First-principles data

[r²SCAN] Al-site-doped AlSb (F-43m) with 5.4×10²⁰ Ge atoms per cm³ (3.12% of that sublattice), neutral dopants in a periodic supercell, lattice constants fixed at the undoped r2SCAN+rVV10 values, without SOC (remark: not checked against measurements): magnetic moment per dopant atom = 0.26 μ_B, Ge local moment = 0.03 μ_B, magnetic moment on the nearest neighbors of Ge = 0.10 μ_B
[r²SCAN] In-site-doped InP (F-43m) with 6.1×10²⁰ Zr atoms per cm³ (3.12% of that sublattice), neutral dopants repeated periodically, r2SCAN-rVV10 lattice constants of the undoped host, site symmetry -42m, SOC neglected (remark: not checked against measurements; another form is close in energy, and other methods may prefer it; dopant states pin the Fermi level, so the carrier count is an estimate): magnetic moment per dopant atom = 0.95 μ_B, Zr local moment = 0.49 μ_B, magnetic moment on the nearest neighbors of Zr = -0.03 μ_B
[LAK on r2SCAN+rVV10 geometries] 2H-WS2 (space group P63/mmc) with Ge replacing 2.08% of the S atoms (7.7×10²⁰ cm⁻³), bulk, neutral dopants in a periodic supercell, pristine r2SCAN+rVV10 lattice constants, 3m site symmetry, SOC neglected (remark: not checked against measurements; another form is close in energy, and other methods may prefer it): magnetic moment per dopant atom = 2 μ_B, Ge local moment = 0.28 μ_B, magnetic moment on the nearest neighbors of Ge = 0.90 μ_B
[LAK on r2SCAN geometries] α-Ga2O3 (R-3c) with Ti on 3.12% of the Ga sites (1.3×10²¹ cm⁻³), periodic array of neutral dopants, at the undoped r2SCAN lattice, site symmetry 1, no spin-orbit coupling (remark: not checked against measurements; another form is close in energy, and other methods may prefer it): magnetic moment per dopant atom = 0.96 μ_B, Ti local moment = 0.84 μ_B, magnetic moment on the nearest neighbors of Ti = -0.01 μ_B
[r2SCAN on r2SCAN+rVV10 geometries] 2H-MoSe2 (P63/mmc) with Mn on 4.17% of the Mo sites (6.7×10²⁰ cm⁻³), bulk layered crystal, periodic array of neutral dopants, at the undoped r2SCAN+rVV10 lattice, site symmetry mm2, no spin-orbit coupling (remark: not checked against measurements; another form is close in energy, and other methods may prefer it): magnetic moment per dopant atom = 1 μ_B, Mn local moment = 2.52 μ_B, magnetic moment on the nearest neighbors of Mn = -0.43 μ_B
[HSE06 on r2SCAN geometries] Ga-site-doped GaN (P63mc, [Hg]/([Hg]+[Ga]) = 6.25%, N_Hg = 2.7×10²¹ cm⁻³), neutral dopants arranged periodically, fixed undoped r2SCAN cell, without spin-orbit interaction (remark: not checked against measurements): magnetic moment per dopant atom = 1 μ_B, Hg local moment = 0.09 μ_B, magnetic moment on the nearest neighbors of Hg = 0.70 μ_B
[LAK on r2SCAN geometries] P-4m2 InAlP2 doped with 1.4×10²¹ cm⁻³ Si (12.5% of the Al sites), neutral dopants arranged periodically in an ordered alloy, fixed undoped r2SCAN cell, without spin-orbit interaction (remark: not checked against measurements): magnetic moment per dopant atom = 0.14 μ_B, Si local moment = 0.02 μ_B, magnetic moment on the nearest neighbors of Si = 0.01 μ_B
[TASK on r2SCAN geometries] 3C-SiC (space group F-43m) doped with 1.5×10²¹ cm⁻³ V occupying 3.12% of the Si sites, ordered neutral dopants, r2SCAN lattice parameters of the pristine host, site symmetry -42m, spin-orbit coupling neglected (remark: not checked against measurements; another form is close in energy, and other methods may prefer it): magnetic moment per dopant atom = 1 μ_B, V local moment = 1.10 μ_B, magnetic moment on the nearest neighbors of V = -0.16 μ_B
[TASK on r2SCAN geometries] Zn-site-doped ZnO (P63mc, [Ce]/([Ce]+[Zn]) = 2.78%, N_Ce = 1.2×10²¹ cm⁻³), neutral dopant superlattice, lattice fixed at the undoped r2SCAN value, Cs site, without SOC (remark: not checked against measurements; another form is close in energy, and other methods may prefer it): magnetic moment per dopant atom = 0.98 μ_B, Ce local moment = 0.89 μ_B, magnetic moment on the nearest neighbors of Ce = -0.04 μ_B
[LAK on r2SCAN geometries] MgZnO2 (Pmc21) with Mo on 12.5% of the Zn sites (2.6×10²¹ cm⁻³), ordered alloy, periodic array of neutral dopants, at the undoped r2SCAN lattice, site symmetry m, no spin-orbit coupling (remark: not checked against measurements; the host is distorted throughout the cell; another form is close in energy, and other methods may prefer it): magnetic moment per dopant atom = 2 μ_B, Mo local moment = 1.66 μ_B, magnetic moment on the nearest neighbors of Mo = 0.11 μ_B
[TASK on r2SCAN geometries] ZnTe (F-43m) with In on 6.25% of the Zn sites (1.1×10²¹ cm⁻³), periodic array of neutral dopants, at the undoped r2SCAN+rVV10 lattice, no spin-orbit coupling (remark: not checked against measurements): magnetic moment per dopant atom = 1 μ_B, In local moment = 0.18 μ_B, magnetic moment on the nearest neighbors of In = 0.42 μ_B
[TASK on r2SCAN+rVV10 geometries] Sb-doped 2H-MoSe2 (P63/mmc, 6.25% of Se sites substituted, 2.0×10²¹ cm⁻³), layered crystal in bulk form, neutral dopant superlattice, r2SCAN+rVV10 cell parameters of the undoped host, SOC excluded (remark: not checked against measurements): magnetic moment per dopant atom = 0.79 μ_B, Sb local moment = 0.11 μ_B, magnetic moment on the nearest neighbors of Sb = 0.32 μ_B
[HSE06 on r2SCAN geometries] Si-site-doped SiGe (F-43m) with 7.3×10²⁰ Cd atoms per cm³ (3.12% of that sublattice), neutral dopants arranged periodically in an ordered alloy, fixed undoped r2SCAN cell, without spin-orbit interaction (remark: not checked against measurements; unreliable, as the coarse k-mesh may polarize the carriers falsely; its carriers are neither clearly free nor bound): magnetic moment per dopant atom = 2 μ_B, Cd local moment = 0.16 μ_B, magnetic moment on the nearest neighbors of Cd = 0.47 μ_B
[TASK on r2SCAN+rVV10 geometries] I-doped 2H-MoSe2 (P63/mmc, 6.25% of Se sites substituted, 2.0×10²¹ cm⁻³), layered crystal in bulk form, neutral dopant superlattice, r2SCAN+rVV10 cell parameters of the undoped host, SOC excluded (remark: not checked against measurements): magnetic moment per dopant atom = 0.53 μ_B, I local moment = 0.03 μ_B, magnetic moment on the nearest neighbors of I = 0.61 μ_B
[LAK on r2SCAN+rVV10 geometries] 2H-MoSe2 (space group P63/mmc) with Re replacing 4.17% of the Mo atoms (6.7×10²⁰ cm⁻³), layered crystal in bulk form, neutral dopant superlattice, r2SCAN+rVV10 cell parameters of the undoped host, SOC excluded (remark: not checked against measurements): magnetic moment per dopant atom = 0.61 μ_B, Re local moment = 0.32 μ_B, magnetic moment on the nearest neighbors of Re = 0.01 μ_B
[LAK on r2SCAN geometries] Zn2SnO4 (P4122) doped with Ti on 3.12% of the Zn sites (7.7×10²⁰ cm⁻³), charge-neutral periodic doping, site bonded to 6 oxygen atoms, cell fixed to the undoped r2SCAN lattice, no spin-orbit interaction (remark: not checked against measurements): magnetic moment per dopant atom = 0.99 μ_B, Ti local moment = 0.87 μ_B, magnetic moment on the nearest neighbors of Ti = -0.03 μ_B
[TASK on r2SCAN geometries] SiGe (F-43m) with V on 3.12% of the Si sites (7.3×10²⁰ cm⁻³), ordered alloy, periodic array of neutral dopants, at the undoped r2SCAN lattice, no spin-orbit coupling (remark: not checked against measurements): magnetic moment per dopant atom = 2.75 μ_B, V local moment = 2.45 μ_B, magnetic moment on the nearest neighbors of V = -0.21 μ_B
[TASK on r2SCAN geometries] Mo-doped Zn2SnO4 (P4122), 12.5% Mo_Sn, 1.5×10²¹ cm⁻³, neutral dopants arranged periodically, fixed undoped r2SCAN cell, without spin-orbit interaction (remark: not checked against measurements): magnetic moment per dopant atom = 2 μ_B, Mo local moment = 1.80 μ_B, magnetic moment on the nearest neighbors of Mo = -0.04 μ_B
[LAK on r2SCAN geometries] P-4m2 phase of Si3Ge with manganese substituted for 6.25% of its germanium atoms (7.5×10²⁰ dopants per cm³), neutral dopants arranged periodically in an ordered alloy, fixed undoped r2SCAN cell, without spin-orbit interaction (remark: not checked against measurements): magnetic moment per dopant atom = 3 μ_B, Mn local moment = 3.53 μ_B, magnetic moment on the nearest neighbors of Mn = -0.36 μ_B
[r²SCAN] Pmc21 MgZnO2 doped with 1.3×10^21 cm^-3 Nb on Mg sites (6.25% substitution), neutral dopants arranged periodically in an ordered alloy, fixed undoped r2SCAN cell, without spin-orbit interaction (remark: not checked against measurements): magnetic moment per dopant atom = 2.02 μ_B, Nb local moment = 1.48 μ_B, magnetic moment on the nearest neighbors of Nb = 0.11 μ_B